Computed values

According to PBEsol, MgGeSb2 in I-42d (remark: doubtful: the gap is so narrow that the bands may be inverted) has a hole mass (harmonic mean over directions) of 0.067 m_e.
According to WC, SnS2 in I-42d has a hole mass (harmonic mean over directions) of 0.694 m_e.
According to rSCAN, ordered Mg₀.₂₅Hg₀.₂₅Cd₀.₅Se in P222₁, No. 17 (2 + 2 superlattice) has a hole mass (harmonic mean over directions) of 0.270 m_e.
At the PBEsol level, CsLuTe₂ in R3̄m, No. 166 shows a hole mass (harmonic mean over directions) of 0.290 m_e.
According to r²SCAN, ordered CaMgTa₀.₅Nb₀.₅N₃ in P1, No. 1 (2 + 2 superlattice) has a hole mass (harmonic mean over directions) of 0.594 m_e.
At the r²SCAN level, Sr₆SeTeS₄ in C2, No. 5 shows a hole mass (harmonic mean over directions) of 0.567 m_e.
At the SOGGA level, Cs₂AuCuTeSe in Cm, No. 8 (1 + 1 superlattice) shows a hole mass (harmonic mean over directions) of 0.489 m_e.
At the HSE06 level, Gd₂VAsO₈ in Pmma, No. 51 (2 + 2 superlattice) (remark: doubtful) shows a hole mass (harmonic mean over directions) of 1.682 m_e.